Q: What does r2SCAN+rVV10//rev-vdW-DF2 give for HCOOH* dissociation to HCOO* + H* on PF3/Ir(111) with 2.9 PF3 species/nm² (1.03 nm² cell) (remark: the same calculation in rev-vdW-DF2 missed its lab check on clean surfaces' barriers)?
A: The transition-state energy relative to the adsorbed reactant is 0.40 eV, the Ea,rev (from separately adsorbed products) is 1.12 eV and the coverage-induced shift of the transition-state energy from its clean-surface value, both relative to the gas phase is -0.02 eV.

Q: What does r2SCAN+rVV10//rev-vdW-DF2 give for the elementary step Ru(CO)5* → Ru(CO)4* + CO* on Ru(0001) at an O precoverage of 5.0 nm⁻² (1.59 nm² cell) (remark: the same calculation in rev-vdW-DF2 missed its lab check on clean surfaces' barriers; a ligand is bound by another atom than usual; an adsorbed state may be short-lived)?
A: The transition-state energy relative to the adsorbed reactant is 0.03 eV.

Q: What does r2SCAN+rVV10//rev-vdW-DF2 give for the elementary step SiH(CH3)3* → SiH(CH3)2* + CH3* on Mo(110) at an Cl precoverage of 8.0 nm⁻² (1.12 nm² cell) (remark: the same calculation in rev-vdW-DF2 missed its lab check on clean surfaces' barriers; the barrier may be too high, as the path starts above the reactants' lowest state; the layer rearranges into a higher form than its reference, and a lower one may exist)?
A: The transition-state energy relative to the adsorbed reactant is 2.37 eV, the transition-state energy relative to the gas-phase reactant is 1.98 eV and the coverage-induced shift of the transition-state energy from its clean-surface value, both relative to the gas phase is 1.91 eV.

Task: estimate the rev-vdW-DF2 result for Rh(acac)(CO)2* → Rh(acac)(CO)* + CO* on Rh(211)/NH (7.9 NH per nm²) (1.78 nm² cell, acac: acetylacetonate) (remark: this method missed its lab check on clean surfaces' barriers; the barrier may be too high, as the path starts above the reactants' lowest state; the layer rearranges into a higher form than its reference, and a lower one may exist).
Answer: transition-state energy relative to the adsorbed reactant 0.41 eV and transition-state energy relative to the gas-phase reactant -1.43 eV

Task: estimate the r2SCAN+rVV10//rev-vdW-DF2 result for Co(PF3)2* → Co(PF3)* + PF3* on Co/Si-terminated CoSi2(110) (remark: the same calculation in rev-vdW-DF2 missed its lab check).
Answer: transition-state energy relative to the adsorbed reactant 0.46 eV

Task: estimate the RPBE//rev-vdW-DF2 result for the reaction AlH3Cl* → AlH3* + Cl* on Al/Cu-terminated θ-CuAl2(101).
Answer: transition-state energy relative to the adsorbed reactant 0.16 eV

Q: What does optB88-vdW//rev-vdW-DF2 give for Al(N(CH3)2)F* → AlF* + N(CH3)2* on the Al-terminated NiAl(100) surface (remark: the same calculation in rev-vdW-DF2 missed its lab check)?
A: The transition-state energy relative to the adsorbed reactant is 0.81 eV.